DFT results

r2SCAN+rVV10 gives interstitial N at the coincidence interface of Pnma NiSi(010) with two sheets of graphene (most stable interstitial site, one solute atom per 1.13 nm², matched at 4:21 surface cells, rotated by 12.6°, graphene strained by 2.4% and 1%) (remark: not checked against measurements; an idealized interface, with no sites tried inside the graphene) an interstitial segregation energy with respect to bulk NiSi (negative if segregation is exothermic) of -3.02 eV.
DFT (PBEsol) predicts that wurtzite Al0.75Sc0.25N with Ca on 4.17% of the cation sites and O on 4.17% of the anion sites (stress-free, one quasi-random Al34Sc12Ca2N46O2 cell) has a longitudinal acoustic velocity along c (open circuit) of 8.78 km s⁻¹.
detailed balance with unit sticking on r2SCAN+rVV10//rev-vdW-DF2 predicts that Hacac adsorbed on Co/Si-terminated CoSi(100) (Hacac: acetylacetone (enol)) (remark: the same calculation in rev-vdW-DF2 missed its lab check on binding energies; the slab's lower magnetic state isn't used) has a common logarithm of the desorption rate coefficient k_des in s⁻¹ at 200 °C of -0.1, a common logarithm of the desorption rate coefficient k_des in s⁻¹ at 300 °C of 3.3 and a common logarithm of the desorption rate coefficient k_des in s⁻¹ at 400 °C of 5.6.
r2SCAN on HSE06 geometries gives the phosphorus-hydrogen pair (P_Si–H_i) in zincblende Si0.5Ge0.5 (F-43m) (an ordered alloy, charge +1, spin 1/2, about C3v symmetry, nucleus: Ge with 4 Si at 2.39 to 2.40 Å, 3.62 Å from the atom with the most spin, mean of 3 alike) (remark: this charge is never the stable one) a net spin within the atom's Voronoi cell of 0.021 electrons.
transition-state theory on rev-vdW-DF2//r2SCAN+rVV10 predicts that the reaction SiH2Cl2(g) → SiH2Cl* + Cl* (dissociative adsorption) at the two atoms of one dimer (bare Si and bare Si) on otherwise hydrogen-terminated silicon (001)-(2×1) with one arsenic atom in the nearest equivalent top site not bonded to the reaction site (As left uncapped by H, simulation cell 2.36 nm² in area) (remark: r2SCAN+rVV10 missed its lab check on barriers) has a log10 of the rate constant in s⁻¹ from the adsorbed state at 800 °C of 11.4 and a log10 of the rate constant in s⁻¹ from the adsorbed state at 1000 °C of 11.5.
transition-state theory on rev-vdW-DF2//r2SCAN+rVV10 predicts that tetrakis(dimethylamido)hafnium adsorbed on a full inhibitor layer of trimethoxy(phenyl)silane (bound by SiPh(OMe)3 + H* → SiC8H11O2* + CH4O; 2.5 per nm²), less one molecule per cell, on amorphous HfO2 with 6.7 OH per nm² (1.19 nm² cell, gas at 10 Pa) (remark: not checked against measurements; one patch of a glass that a learned potential made; the reference layer relaxed to a lower form; with estimated vibrations) has a log10 of the equilibrium fractional coverage of the molecular (non-dissociated) precursor state at 250 °C, ignoring its reactions of -8.2.
HSE06 hybrid DFT gives the carbon-magnesium pair (CO–MgSi) in α-quartz silicon(IV) oxide (charge -1, spin 1/2, about C1 symmetry, nucleus: O with 2 Si at 1.59 to 1.63 Å, 2.87 Å from the atom with the most spin) an isotropic ¹⁷O hyperfine constant A_iso of -19.1 MHz, an axial component of the ¹⁷O hyperfine tensor, (A∥ − A_iso)/2 of -2.55 MHz, a ¹⁷O quadrupolar coupling constant CQ of -5.47 MHz, an asymmetry parameter η of 0.09, a net spin within the atom's Voronoi cell of 0.020 electrons and a s contribution to the site's PAW-sphere spin magnetisation of 0.002 electrons.
HSE06 hybrid DFT predicts that an aluminum interstitial defect (Al_i) in molybdenite (moly disulfide) (P6_3/mmc) (remark: a further charge may be stable; a charge may not be stable; a lower state may be missing; this method missed its lab check) has a maximum stable charge state, q_max of 3 e.
r2SCAN+rVV10 predicts that one Ne atom in amorphous Si2N2O (at one cell's bottleneck, in a ring of 5 Si, 4 N and 1 O atoms, centred 1.61 Å from the nearest atom of the undisturbed glass, closest contact Ne to O 2.12 Å) (remark: not checked against measurements; a learned potential made the glass) has a permeation barrier (highest point on the lowest-barrier path through the glass, relative to the free gas) of 2.77 eV, a percolation barrier for diffusion through the glass, measured from the deepest site of 2.86 eV and a ΔE_ZPE for the barrier to permeation of 0.05 eV.
DFT (PBEsol) predicts that ZnO (wurtzite), Mg content 33.3% of cation sites ((0001)-oriented film at -1% biaxial strain, single Zn32Mg16O48 special quasirandom structure) (remark: the same calculation in r2SCAN+rVV10 missed its lab check) has an ε∞,⊥ of 4.08 and a high-frequency relative permittivity ε∞ along c of 4.19.
ωB97M-V//r2SCAN+rVV10 predicts that the reaction Ru(dmbd)(CO)3 → Ru(dmbd)(CO)2* + CO (Ru(dmbd)(CO)3 = tricarbonyl(2,3-dimethylbutadiene)ruthenium) at a full inhibitor layer of acetic acid (bound by AcOH + NH2* → C2H3O2* + NH3; 4.3 per nm²) on amorphous Si3N4 film surface with NH2 and NH site densities of 4.3 and 4.3 nm⁻², respectively (simulation cell cross-section 1.16 nm²) (remark: not checked against measurements; its edge-sharing tetrahedra may be unusually reactive; one patch of a glass that a learned potential made; the slab has a lower form) has an energy of the separated products relative to the separated reactants of 1.61 eV.
HISS predicts that near-interface oxygen vacancy in a-SiO2/a-InGaZnO4 (2.2 Å into the amorphous InGaZnO4 from interface 2, total charge +1, reaction: H in the O vacancy → the vacancy + H on a nearby anion) (remark: one path at one site in one model; the products have a lower arrangement; not checked against measurements) has a reverse activation energy of 1.26 eV and a reaction energy (negative = exothermic) of 0.25 eV.
r2SCAN meta-GGA predicts that an O atom (bonded to 4 In; 3.38 Å from the defect) at interstitial H (charge +1; as a hydroxyl; nearest metals In at 2.5 Å, In at 2.6 Å, In at 2.7 Å, In at 2.8 Å and In at 3.0 Å) in amorphous In2O3 (remark: not checked against measurements; a learned potential made the glass; without the cell's charged background, about 0.2 eV higher per unit of positive charge; with the core hole its sign may differ) has an initial-state O 1s core-level binding energy shift relative to the O average in the defect-free film of 0.18 eV and a change in the atom's initial-state O 1s binding energy on introducing the defect of -0.05 eV.
LAK on r2SCAN geometries predicts that Si-doped ZnO (P63mc, 1.39% of Zn sites substituted, 5.9×10²⁰ cm⁻³) (periodic charge-neutral doping, pristine r2SCAN lattice constants, SOC not included) (remark: not checked against measurements) has a VBM energy of the doped crystal relative to the pristine VBM, after alignment at the host cores of -0.014 eV, an unfolded spectral weight of the valence band maximum of 91 %, a projection of the VBM state onto Si of 0.0 %, a doping-induced conduction band edge shift (aligned at the host cores) of -0.062 eV, a spectral weight retained by the conduction band edge of 98 % and a fraction of the conduction band edge state on silicon of 0.5 %.
HSE06 on r2SCAN+rVV10 geometries predicts that Ca-substituted Pbca ZrO2 (antipolar orthorhombic), Ca/(all cations) = 3.12%, compensating O vacancy site fraction = 1.56% (epitaxial constraint: polar phase (111), biaxial strain +2%, orientation of lowest energy for this phase, 1 SQS, Zr31CaO63) (remark: not checked against measurements) has a ΔE relative to the polar Pca2_1 film of 5.9 meV per formula unit.
r2SCAN meta-GGA gives an O atom (bonded to 4 Zn; 2.89 Å from the defect) at an O vacancy holding one H (charge -1; as H on metal; the missing O was bonded to 4 Zn; nearest metals Zn at 1.7 Å, Zn at 2.1 Å, Zn at 2.2 Å, Zn at 2.7 Å and Ga at 3.1 Å) in a-GaZnO (Ga:Zn = 1:5) (remark: not checked against measurements; a learned potential made the glass; it may ionize in a larger cell; metals trap two of the electrons, and in HSE06 such forms are almost never as stable as charge +1; without the cell's charged background, about 0.2 eV higher per unit of positive charge; with the core hole its sign may differ) an initial-state O 1s core-level binding energy shift relative to the O average in the defect-free film of 0.02 eV and a change in the atom's initial-state O 1s binding energy on introducing the defect of -0.04 eV.
r2SCAN+rVV10 + spin-orbit coupling predicts that Te-site Au in free-standing 2H-MoTe2 single layer (remark: such values missed their lab check) has a (0/1+) charge transition level above the VBM of 0.17 eV, a (0/1+) charge transition level below the CBM of 0.86 eV, an absolute (+1/0) transition level (vacuum level = 0) of -4.77 eV, a (1-/0) charge transition level above the VBM of 0.80 eV, a (1-/0) charge transition level below the CBM of 0.24 eV and an absolute (0/-1) transition level (vacuum level = 0) of -4.14 eV.
r2SCAN meta-GGA predicts that an O atom (bonded to 3 In and 1 Ga; 3.09 Å from the defect) at interstitial H (charge +1; as a hydroxyl; nearest metals In at 2.6 Å, In at 2.7 Å, In at 2.7 Å, Zn at 2.8 Å and Ga at 3.2 Å) in amorphous indium gallium zinc oxide with an atomic ratio of In:Ga:Zn = 2:1:1 (remark: not checked against measurements; a learned potential made the glass; without the cell's charged background, about 0.2 eV higher per unit of positive charge; with the core hole its sign may differ) has an initial-state O 1s core-level binding energy shift relative to the O average in the defect-free film of 0.39 eV and a change in the atom's initial-state O 1s binding energy on introducing the defect of 0.30 eV.
rev-vdW-DF2 gives atomic Co adsorbed on Co(0001) (remark: this method missed its lab check) a formation energy relative to the Co bulk phase of 1.03 eV.
HSE06-D3(BJ)//r2SCAN+rVV10 predicts that the etch step *Al + *OH + HF(g) + NH3(g) → *Al-F + H2O(g) + NH3(g) (HF turning OH into H2O, with NH3 as the proton's relay) on amorphous Al2O3 surface bearing 7.2 OH per square nanometre (1.11 nm^2 surface supercell) (remark: not checked against measurements; a barrierless path may exist; one patch of a glass that a learned potential made; the surface is metastable, as it has a lower form) has a ΔE‡ relative to the adsorbed state of 0.36 eV, a saddle-point energy relative to the separated reactants of -1.25 eV, a reverse activation barrier relative to the adsorbed products of 0.43 eV and an overall barrier height with desorption, max(Ej − Ei) for state j after state i of 1.06 eV.
HSE06 on r2SCAN geometries gives an O atom (bonded to 2 In, 1 Ga and 1 Zn at 1.91 to 2.25 Å) in low-density a-InGaZnO4 model with ρ = 5.24 g·cm⁻³ (defect-free, melt-quenched sample 6) (remark: such values missed their lab check; a learned potential made the glass) a C_Q(¹⁷O) of 2.58 MHz.
DD-PBE0 gives an O vacancy in amorphous In-Ga-Zn oxide (In:Ga:Zn = 4:2:3) (Fermi level at the conduction band minimum, against ½O2) (remark: a learned potential made the glass; not checked against measurements) a SD over samples of the formation energy at the ground-state site, q = +2 of 0.12 eV and a SD over samples of the formation energy at the ground-state site, q = 0 of 0.24 eV.
harmonic transition-state theory on r2SCAN+rVV10//rev-vdW-DF2 gives CCCCC* → CCCC* + C* on Si-terminated NbSi2(10-12) (remark: the same calculation in rev-vdW-DF2 missed its lab check on barriers; the surface itself rearranges) a 200 °C forward rate constant, log10(k/s⁻¹) of -2.1, a 300 °C forward rate constant, log10(k/s⁻¹) of 0.5, a 400 °C forward rate constant, log10(k/s⁻¹) of 2.3 and a base-10 logarithm of the per-site reverse rate constant in s⁻¹ at 300 °C and unit coverages of -4.2.
RPA@r2SCAN on r2SCAN+rVV10 geometries gives tetragonal (P42/nmc) ZrO2 (clamped to the polar phase's (001) plane at -3% biaxial strain, in its own lowest orientation) (remark: the same calculation in r2SCAN+rVV10 missed its lab check) a ΔE relative to the polar Pca2_1 film of -7.3 meV per formula unit.
DD-PBE0 on r2SCAN+rVV10 geometries predicts that anatase TiO2 with 1 Al for Ti and 1 F for O in 8 formula units (lowest arrangement found, stress-free, space group Cm) (remark: not checked against measurements) has a calculated bandgap of 3.67 eV.
rev-vdW-DF2//r2SCAN+rVV10 gives the etch step (*Si)SiH2Cl + H(g) → *Si• + SiH3Cl(g) (H• breaking the last Si-Si back bond) on Si(111) terminated with one H per outermost Si atom (1.15 nm^2 surface supercell) (remark: r2SCAN+rVV10 missed its lab check on barriers; no saddle was found; semilocal DFT tends to lower or remove radicals' barriers) an overall barrier height with desorption, max(Ej − Ei) for state j after state i of 0.27 eV.
r2SCAN+rVV10 gives layered hexagonal AlN (constrained planar) with 50% of the cations replaced by Sc in complete columns along the c axis (variable-cell relaxation to zero stress, Al24Sc24N48 supercell) (remark: not checked against measurements) a ΔE vs. wurtzite (B4) of 40.8 meV per formula unit.
DFT (PBEsol) gives vacancy-compensated Y-doped Pca2₁ Hf0.5Zr0.5O2, Y on 6.25% of cation sites and vacancies on 1.56% of O sites ((001)-oriented film at -1% epitaxial strain, biaxial, one Hf15Zr15Y2O63 special quasirandom structure, uniform switching through the Pbcm phase, oxygen ions passing through the cation planes) (remark: not checked against measurements) a transition-state energy for polarization switching, relative to the initial polar state of 148.4 meV per formula unit, a ΔE(reversed − initial), same dopant site occupancy of 2.9 meV per formula unit and a spontaneous polarisation along c, taken as half the switched charge of 66.2 μC cm⁻².
HSE06 hybrid DFT predicts that a boron interstitial defect (B_i) in 2H-tungsten(IV) selenide (remark: a lower state may be missing; a charge may not be stable; this method missed its lab check on levels) has a zero-phonon line energy E_ZPL for capture of a hole by the defect with charge -1 of 0.77 eV, a dFC (hole capture, initial charge state -1) of 0.28 eV, an average vibrational quantum for hole capture by a center of charge -1 of 56 meV, a classical energy barrier for hole capture by multiphonon emission at charge -1 of 0.22 eV, an emission maximum assuming radiative hole capture by a center of charge -1 of 0.49 eV and a free-to-bound emission linewidth at 300 K (hole capture in charge state -1) of 0.33 eV.
rev-vdW-DF2 predicts that the decomposition of chemisorbed or physisorbed Rh(CH2CHCH2)2 to surface-bound Rh(CH2CHCH2)(CH2CHCH) and H on Al/Rh-terminated RhAl(110) (remark: this method puts whole depositions too far uphill) has an energy change of the surface reaction, each species adsorbed on its own of -0.48 eV.
r2SCAN meta-GGA predicts that polar o-Hf0.5Zr0.5O2 with 9.38% of the cations replaced by Ge (fully relaxed (zero stress), one Zr15Hf14Ge3O64 SQS realization, single ferroelectric domain, Voigt axes 1 ∥ long lattice vector and 3 ∥ P counted from fluorite) (remark: not checked against measurements) has a C11 of 243 GPa, a C22 of 381 GPa, a C33 of 379 GPa, a C23 of 134 GPa, a C13 of 67 GPa and a C12 of 104 GPa.
r2SCAN+rVV10 gives HfO2 in the tetragonal P42/nmc phase with 6.25% titanium substitution on the cation sublattice (epitaxial constraint: polar phase (111), biaxial strain -3%, orientation of lowest energy for this phase, 1 SQS, Hf30Ti2O64) (remark: not checked against measurements; the tetragonal cell is distorted, and is tetragonal only on average) a shortest edge length of the pseudo-cubic unit cell of 5.060 Å, an intermediate pseudocubic lattice parameter of 5.073 Å and a longest edge of the pseudocubic cell of 5.291 Å.